DFT results

Hf₂SeS₂ (space group Immm, orthorhombic) by r²SCAN -> imaginary part of the dielectric constant due to interband transitions at 0.5 eV 21, imaginary part of the dielectric constant due to interband transitions at 0.75 eV 8.6, imaginary part of the dielectric constant due to interband transitions at 1 eV 6.9, imaginary part of the dielectric constant due to interband transitions at 1.25 eV 3.8, imaginary part of the dielectric constant due to interband transitions at 1.5 eV 1.8, imaginary part of the dielectric constant due to interband transitions at 2 eV 4.5
SrMn₂AsP (space group I4mm, tetragonal) by r²SCAN -> formation energy from the elements -1.0 eV/atom
KPt₆AgB₂ (space group P6/mmm, hexagonal) by r²SCAN -> N_5d(EF) of Pt in states/(eV·Pt atom) 0.34, N_4d(EF) of Ag in states/(eV·Ag atom) 0.033, N_2p(EF) of B in states/(eV·B atom) 0.16
MnRh3 (space group Pm-3m) by r²SCAN -> N_3d(EF) of Mn in states/(eV·Mn atom) 0.51, N_4d(EF) of Rh in states/(eV·Rh atom) 1.07
La₄Ni₃O₁₀ (space group Cmce, orthorhombic) by HSE06 -> theoretical E_gap 0.0 eV
CrPd₂ (space group Pnma, orthorhombic) by r²SCAN -> N_3d(EF) of Cr in states/(eV·Cr atom) 1.44, N_4d(EF) of Pd in states/(eV·Pd atom) 0.64
YMnRh₂ (space group Fm-3m, cubic) by r²SCAN -> formation energy from the elements -0.6 eV/atom
Mn3FeGe2 (space group Ibam) by r²SCAN -> mean Bader charge on manganese atoms 0.57 e, mean Bader charge on iron atoms 0.09 e, mean Bader charge on germanium atoms -0.90 e